{"compound": "hydroxylated (-111) surface of monoclinic HfO₂ with 2.3 terminal and 2.3 bridging OH groups per nm²", "system": "surface Hf atom (bonded to 7 O, and to Cl of the adsorbate; 2.0 Å below the adsorbate-free surface's top heavy atom) beside intact adsorbed Si2Cl6, adsorbed at a surface density of 0.76 × 10¹⁴ per cm²", "method": "HSE06 ΔSCF on r2SCAN+rVV10 geometries", "remark": "its lab check passed, but had no case like this; partly dissociated, with a bond stretched by over 18%; at best metastable, as a reacted form is lower; less sure for a transition metal in a compound", "Hf 4f7/2 CLS relative to the substrate component [eV]": 0.26}